Crystal, System, Theory, Remark, Result
β-Si3N4(0001) functionalized with NH2 at 6.0/nm² and NH at 6.0/nm², "band of the symmetric C-H stretch of CH3 bonded to N (2 modes per cell) at the reacting site after the step N-Hf(NH2)(NMe2)2* + NH3 → N-Hf(NH2)2(NMe2)* + HNMe2 (earlier: Hf(NMe2)4 binds at N-H and loses NMe2 as HNMe2, then NH3 replaces the grafted group's NMe2 with NH2, releasing HNMe2), cell area 1.5 nm²", rev-vdW-DF2, such values missed their lab check in r2SCAN+rVV10; the product may have lower forms, harmonic vibrational frequency (intensity-weighted average) 2830 1/cm
hydroxylated monoclinic HfO2(-111) with terminal and bridging OH densities of 2.3 and 2.3 nm⁻² respectively, "band of the O-H stretch of hydrogen-bonded OH bonded to Ga and Hf (one mode per cell) at the reacting site after the step O-H* + GaEt3 → O-GaEt2* + C2H6, cell area 1.3 nm²", rev-vdW-DF2, such values missed their lab check in r2SCAN+rVV10; the product may have lower forms, harmonic frequency 3596 1/cm
Mo(110) (clean), "band of the twist of CH2 bonded to C and three Mo (mixed with the rock of CH3 bonded to C; antisymmetric deformation of CH3 bonded to C; one mode per cell) at the reacting site before the step Et* + H* → C2H6 (earlier: C2H6 dissociates at a bond to H), cell area 1.1 nm²", GGA-PBEsol, such values missed their lab check in r2SCAN+rVV10, harmonic frequency 1108 1/cm
OH-terminated amorphous SiO2 (4.1 OH nm⁻²), "band of the C-C stretch of CH3 bonded to C (mixed with the N-C stretch of CH3 bonded to N; the higher in wavenumber of 2 such; one mode per cell) at the reacting site before the step O-H* + O-Hf(NEtMe)3* → (O)2Hf(NEtMe)2* + HNEtMe (earlier: Hf(NEtMe)4 binds at O-H and loses NEtMe as HNEtMe), cell area 1.5 nm²", r2SCAN+rVV10, "such values missed their lab check in r2SCAN+rVV10; one small patch, and a learned potential made the glass", harmonic frequency 1037 1/cm
w-aluminium nitride, "germanium–nitrogen complex (Ge_Al–N_i), charge -2, Cs symmetry, local vibrational mode: the highest of 2, mostly of atoms other than the defect's N", HSE06 at r2SCAN's lattice, -, harmonic vibrational frequency 1043 1/cm
OH-terminated α-Al2O3(0001) with 15.3 bridging OH nm⁻², "band of the twist of CH2 bonded to C and Ru (mixed with the rock of CH3 bonded to C; rock of CH2 bonded to C and Ru; one mode per cell) at the reacting site after the step Ru(dmbd)(CO)3 → Ru(dmbd)(CO)2* + CO (dmbd = 2,3-dimethylbutadiene), cell area 1.4 nm²", GGA-PBEsol, such values missed their lab check in r2SCAN+rVV10; the product may have lower forms, harmonic frequency 994 1/cm
Ir(111) (clean), "band of the symmetric C-H stretch of CH3 bonded to C (the higher in wavenumber of 2 such; one mode per cell) at the reacting site after the step ZnEt2 → ZnEt* + Et*, cell area 1.0 nm²", rev-vdW-DF2, such values missed their lab check in r2SCAN+rVV10; the product may have lower forms, harmonic frequency 2906 1/cm
"Ru(0001) + 1/4 ML O (hcp hollows, 2×2)", "band of the antisymmetric deformation of CH3 bonded to Al (2 modes per cell) at the reacting site after the step AlMe3 → AlMe2* + Me*, cell area 1.0 nm²", rev-vdW-DF2, such values missed their lab check in r2SCAN+rVV10; the product may have lower forms, harmonic vibrational frequency (intensity-weighted average) 1393 1/cm